{"compound": "MgCdTe2", "space_group": "Amm2", "system": "+2% uniaxial strain along [010]", "method": "SOGGA", "median optical transition energy [eV]": 4.402, "E_strain [meV atom⁻¹]": 0.870, "uniaxial tensile stress (negative in compression) [GPa]": 0.462}
{"compound": "Pt₂MoTeSe₅", "space_group": "Cm", "method": "MACE-MPA-0 (machine-learned potential)", "remark": "doubtful: it relaxed to a cell whose proportions differ from the given one's by over 8%", "softest optical mode frequency at q = 0 (negative if unstable) [cm-1]": 58.54}
{"compound": "TiPd2NiGe2", "space_group": "P-4m2", "method": "r2SCAN meta-GGA", "unit cell dimension a [Å]": 3.750, "unit-cell edge length c [Å]": 6.438, "density [g cm⁻³]": 8.520, "average nearest-neighbour interatomic distance [Å]": 2.567}
{"compound": "Mg₂RuCu", "space_group": "P4/mmm", "system": "(110)-plane biaxial strain: +3%, cell clamped out of plane", "method": "r2SCAN meta-GGA", "average nearest-neighbour interatomic distance [Å]": 2.752, "minimum distance from Ru to its nearest neighbors [Å]": 2.752, "longest Ru–neighbour distance in the first coordination sphere [Å]": 3.033}
{"compound": "Hf₃Au₅", "space_group": "P4/mmm", "method": "r2SCAN meta-GGA", "V/N [Å³ per atom]": 18.5}
{"compound": "Rb₂Sb₂TeSe₃", "space_group": "P1", "method": "r2SCAN meta-GGA", "bulk modulus B_0 [GPa]": 12}
{"compound": "rock-salt zirconium monosulfide", "method": "DFT-LDA", "average band velocity magnitude at E_F [10⁵ m/s]": 8.143, "energy difference ΔE with respect to the P4/nmm phase [meV atom⁻¹]": 72.57}
{"compound": "Ti3Si5C8", "space_group": "P3m1", "system": "+1% biaxial strain in the (11-20) plane", "method": "HSE06 hybrid DFT", "computed VBM–CBM gap [eV]": 1.41}